According to r²SCAN, CaPdSi (P4/nmm, no. 129) has a density of states within about 0.2 eV of the Fermi energy of 0.568 states/eV per atom, an orientationally averaged unscreened plasma frequency of 4.625 eV, a bare in-plane plasma frequency ω_p,ab of 5.278 eV, a c-axis Drude plasma frequency of 2.908 eV, a direction-averaged ρλ of 12.55 10⁻¹⁶ Ω m² and a ρ_0λ within the basal plane of 9.659 10⁻¹⁶ Ω m². According to MS-PBEl, TaReMoP₃ (Cm, no. 8) has a density of states within about 0.2 eV of the Fermi energy of 0.407 states/eV per atom. According to r²SCAN, BaPt3Ga2 (P6/mmm) (remark: doubtful) has a density of states within about 0.2 eV of the Fermi energy of 0.260 states/eV per atom. At the mBEEF level, Sc2InC (R3m) shows a density of states within about 0.2 eV of the Fermi energy of 0.412 states/eV per atom and a ⟨v_F⟩ of 3.827 10⁵ m/s. At the r²SCAN level, ZnNiH₃ (Pm3̄m, no. 221) shows a density of states within about 0.2 eV of the Fermi energy of 0.227 states/eV per atom. At the DFT-LDA level, RhCu5 (Cmmm) shows a density of states within about 0.2 eV of the Fermi energy of 0.473 states/eV per atom. At the BEEF-vdW level, Fe₂CoGe (P4/mmm, no. 123) (+1% biaxial strain parallel to (100)) shows a density of states within about 0.2 eV of the Fermi energy of 0.865 states/eV per atom, a ⟨v_F⟩ of 2.079 10⁵ m/s, a spin polarization near the Fermi level of -63.89 %, a largest single-site spin moment (m_max) of 2.418 Bohr magnetons, a ΔE vs. the undeformed cell of 0.571 meV per atom and an average in-plane stress (tensile positive) of 0.760 GPa. At the rev-vdW-DF2 level, La₂PtS (R3̄m, no. 166) shows a density of states within about 0.2 eV of the Fermi energy of 0.778 states/eV per atom and a ⟨v_F⟩ of 2.715 10⁵ m/s. According to GGA-PBEsol, CdSn₃Se₄ (P4/mmm, no. 123) (applied [100]–[001] shear of +3%) has a density of states within about 0.2 eV of the Fermi energy of 0.123 states/eV per atom, a ΔE vs. the undeformed cell of 1.064 meV per atom and a shear stress of 0.452 GPa. At the MS0 level, ZrTiNi₂Ge₄ (P4mm, no. 99) (at 5 GPa) shows a density of states within about 0.2 eV of the Fermi energy of 0.633 states/eV per atom. According to OFR2, SrCa₃Ge₄ (Cm, no. 8) (+2% axial strain in the [100] direction) has a density of states within about 0.2 eV of the Fermi energy of 0.384 states/eV per atom. At the PBEsol+SOC level, LaCoP (I4₁md, no. 109) (+1.6% biaxial strain parallel to (001)) shows a density of states within about 0.2 eV of the Fermi energy of 1.084 states/eV per atom. At the GGA-PBEsol level, FeZn₅ (R32, no. 155) (remark: not the ground state) shows a density of states within about 0.2 eV of the Fermi energy of 0.713 states/eV per atom, a spin polarization near the Fermi level of -57.65 % and a largest single-site spin moment (m_max) of 1.478 Bohr magnetons. According to GGA-PBEsol, AlInGa₂N₂As₂ (Pm, no. 6) (+4.5% biaxial strain parallel to (001)) has a density of states within about 0.2 eV of the Fermi energy of 0.026 states/eV per atom, a ΔE vs. the undeformed cell of 40.26 meV per atom and an average in-plane stress (tensile positive) of 7.989 GPa. According to LDA+U, cubic perovskite strontium ferrate(IV) (+3% axial strain in the [001] direction) has a density of states within about 0.2 eV of the Fermi energy of 0.266 states/eV per atom, a spin polarization near the Fermi level of 12.94 %, a largest single-site spin moment (m_max) of 3.816 Bohr magnetons, a ΔE vs. the undeformed cell of 6.334 meV per atom and a uniaxial tensile stress (negative in compression) of 6.355 GPa. Measurements on unstrained SrFeO3 (perovskite, Pm-3m) find an ordered moment of 2.7 μB (for Fe, 77 K, helical spin structure). At the r²SCAN level, FeRh₄Ge₃ (P4/mmm, no. 123) shows a density of states within about 0.2 eV of the Fermi energy of 0.638 states/eV per atom, a spin polarization near the Fermi level of -23.97 % and a largest single-site spin moment (m_max) of 3.354 Bohr magnetons. At the LDA+SOC level, HfZr₄Cu (P4/mmm, no. 123) (at the lattice parameters of HfZr₄Ag) shows a density of states within about 0.2 eV of the Fermi energy of 1.227 states/eV per atom. According to SCAN+rVV10, MoNiAl (P6̄m2, no. 187) has a density of states within about 0.2 eV of the Fermi energy of 0.919 states/eV per atom, a ⟨v_F⟩ of 2.580 10⁵ m/s, a spin polarization near the Fermi level of 26.46 % and a largest single-site spin moment (m_max) of 0.371 Bohr magnetons. At the HSE level, tungsten diarsenide (WAs₂) (C2/m, no. 12) (+0.5% biaxial strain parallel to (001)) shows a density of states within about 0.2 eV of the Fermi energy of 0.228 states/eV per atom, a ΔE vs. the undeformed cell of 0.882 meV per atom and an average in-plane stress (tensile positive) of 1.610 GPa. At the r²SCAN level, LaAl₂Si₂ (P3̄m1, no. 164) (+3% biaxial strain parallel to (0001)) shows a density of states within about 0.2 eV of the Fermi energy of 0.353 states/eV per atom, a ΔE vs. the undeformed cell of 14.06 meV per atom and an average in-plane stress (tensile positive) of 3.382 GPa. At the r²SCAN+rVV10 level, Ni₃In (Pm3̄m, no. 221) shows a density of states within about 0.2 eV of the Fermi energy of 0.683 states/eV per atom, a ⟨v_F⟩ of 3.004 10⁵ m/s, a spin polarization near the Fermi level of -64.22 % and a largest single-site spin moment (m_max) of 0.350 Bohr magnetons. At the HSE level, TiMoVCrC2 (P4mm) shows a density of states within about 0.2 eV of the Fermi energy of 0.264 states/eV per atom, a VRH shear modulus G of 175.0 GPa, a Hill-averaged Young's modulus of 433.3 GPa, a C11 of 509.4 GPa, a C12 of 189.5 GPa and a C13 of 143.4 GPa. According to OFR2, Cu2Sb-type MnAlGe (P4/nmm) (+2% biaxial strain in the (110) plane) has a density of states within about 0.2 eV of the Fermi energy of 0.355 states/eV per atom, a spin polarization near the Fermi level of 35.43 % and a largest single-site spin moment (m_max) of 2.337 Bohr magnetons. Experimentally, unstrained MnAlGe (Cu2Sb type, P4/nmm) has an ordered moment of 1.7 μB (for Mn, M(I) site). According to GGA-PBEsol, SiSn (P3m1, no. 156) (-1.2% biaxial strain parallel to (101̄0)) has a density of states within about 0.2 eV of the Fermi energy of 0.192 states/eV per atom, an orientationally averaged unscreened plasma frequency of 2.235 eV, a direction-averaged ρλ of 51.88 10⁻¹⁶ Ω m², a ΔE vs. the undeformed cell of 2.237 meV per atom and an average in-plane stress (tensile positive) of -1.205 GPa. At the r²SCAN level, Ir₂B₃ (P6₃/mmc, no. 194) shows a density of states within about 0.2 eV of the Fermi energy of 0.214 states/eV per atom, a VRH shear modulus G of 119.4 GPa, a Hill-averaged Young's modulus of 316.6 GPa, a C11 of 383.9 GPa, a C12 of 224.0 GPa and a C13 of 201.7 GPa. At the BEEF-vdW level, hcp gallium shows a density of states within about 0.2 eV of the Fermi energy of 0.404 states/eV per atom, a ⟨v_F⟩ of 14.46 10⁵ m/s, an orientationally averaged unscreened plasma frequency of 11.14 eV, a bare in-plane plasma frequency ω_p,ab of 10.89 eV, a c-axis Drude plasma frequency of 11.63 eV and a direction-averaged ρλ of 6.061 10⁻¹⁶ Ω m². According to r²SCAN, PtAu₅ (C2/m, no. 12) (at 8 GPa) has a density of states within about 0.2 eV of the Fermi energy of 0.324 states/eV per atom. At the OFR2 level, Ti2GaSb3 (P-4m2) shows a density of states within about 0.2 eV of the Fermi energy of 0.454 states/eV per atom. At the DFT-LDA level, Hf₃ZrC₂N₂ (P6̄m2, no. 187) shows a density of states within about 0.2 eV of the Fermi energy of 0.241 states/eV per atom. At the r²SCAN level, NbAuAl₂ (P4/mmm, no. 123) (at the lattice parameters of NbRhAl₂) shows a density of states within about 0.2 eV of the Fermi energy of 0.306 states/eV per atom, a ⟨v_F⟩ of 6.349 10⁵ m/s, an orientationally averaged unscreened plasma frequency of 5.257 eV, a bare in-plane plasma frequency ω_p,ab of 5.381 eV, a direction-averaged ρλ of 13.52 10⁻¹⁶ Ω m² and a ρ_0λ within the basal plane of 12.47 10⁻¹⁶ Ω m². According to rVV10, TaZrS3Te (P3m1) (on the lattice of TaMoS3Te) (remark: doubtful) has a density of states within about 0.2 eV of the Fermi energy of 0.926 states/eV per atom. At the GGA-PBEsol level, Co₃Al (Fm3̄m, no. 225) shows a density of states within about 0.2 eV of the Fermi energy of 1.177 states/eV per atom, a ⟨v_F⟩ of 2.213 10⁵ m/s, a spin polarization near the Fermi level of -64.00 % and a largest single-site spin moment (m_max) of 1.695 Bohr magnetons.